- monoclinic InAl2As2Sb (space group Cm, monoclinic): DD-r2SCANH calculated minimum direct energy gap 1.686 eV
- monoclinic Ba2SrWO6 (space group C2/m, monoclinic), +2.25% biaxial strain parallel to (010), zero out-of-plane strain: DFT-HSE06 calculated minimum direct energy gap 4.374 eV, total energy per atom referenced to zero strain 11.27 meV/atom, average in-plane normal stress (+ tensile, − compressive) 5.085 GPa
- Al6GaP4As3 (space group R3m): WC calculated minimum direct energy gap 1.784 eV
- monoclinic C7H5IO2 (space group P21, monoclinic): DD-r2SCANH calculated minimum direct energy gap 4.147 eV
- ZrGeO4 (space group I41/a): DFT-HSE06 calculated minimum direct energy gap 5.996 eV
- orthorhombic CdHg3BeSe5 (space group Imm2, orthorhombic): DFT-HSE06 calculated minimum direct energy gap 0.682 eV
- La2Sc3LuO9 (space group P3m1), on the lattice of La2Y3LuO9: BEEF-vdW calculated minimum direct energy gap 3.258 eV
- Ba2SrMgS4 (space group P2/m): DFT-HSE06 calculated minimum direct energy gap 3.105 eV, harmonic mean of the directional hole effective masses 0.568 m₀
- monoclinic C8H18N2Te4 (space group C2/m, monoclinic), -1.5% equibiaxial strain in (100): revTPSS calculated minimum direct energy gap 1.204 eV
- tetragonal Sr2TaNbN2O4 (space group P4cc, tetragonal): DFT-HSE06 calculated minimum direct energy gap 2.796 eV
- Pd3Ta2S8 (space group P-3m1): LC-ωPBE calculated minimum direct energy gap 7.027 eV
- Bi3SbTe6 (space group R-3m): PBE0-1/3 calculated minimum direct energy gap 1.597 eV
- rhombohedral HgCd2S2Se (space group R3m, rhombohedral): SCAN0 calculated minimum direct energy gap 1.704 eV
- tetragonal Ag2PbSiO4 (space group I-4, tetragonal): r2SCAN+D3(BJ) calculated minimum direct energy gap 1.958 eV
- monoclinic CsHSe (space group P21/m, monoclinic): DFT-r2SCAN calculated minimum direct energy gap 3.198 eV
- trigonal Ca2PbCl6 (space group P-31m, trigonal), +0.75% equibiaxial strain in (0001): HSE06+D3 calculated minimum direct energy gap 5.075 eV, total energy per atom referenced to zero strain 0.423 meV/atom, average in-plane normal stress (+ tensile, − compressive) 0.378 GPa
- chalcopyrite MgGeAs2: DFT-HSE06 calculated minimum direct energy gap 1.541 eV, harmonic mean of the directional hole effective masses 0.204 m₀
- orpiment (As2S3) (space group P21/c), +2% biaxial strain in the (010) plane: HSE06+D3(BJ) calculated minimum direct energy gap 3.053 eV [experiment: unstrained As2S3 (phase not stated): smallest direct gap 2.8 eV (single crystal, absorption)]
- triclinic ScGaNb2O8 (space group P-1, triclinic), +4.5% biaxial strain parallel to (010), zero out-of-plane strain: DFT-HSE06 calculated minimum direct energy gap 4.367 eV
- monoclinic AlIn3Br12 (space group C2, monoclinic), +2.4% biaxial strain parallel to (100), zero out-of-plane strain: HSE06+D3 calculated minimum direct energy gap 3.855 eV, total energy per atom referenced to zero strain 6.408 meV/atom, average in-plane normal stress (+ tensile, − compressive) 1.203 GPa
- orthorhombic Mg2SnO4 (space group Cmc21, orthorhombic): MVS calculated minimum direct energy gap 3.890 eV
- CdMg7S6Se2 (space group P3m1), +3% biaxial strain in the (0001) plane, other dimensions held: HSEsol calculated minimum direct energy gap 3.139 eV
- C4Cl3CoO4Si (space group R3), +0.75% uniaxial strain along [11-20]: vdW-DF-cx calculated minimum direct energy gap 3.867 eV
- triclinic C6H8O4 (space group P1, triclinic): M06 calculated minimum direct energy gap 5.822 eV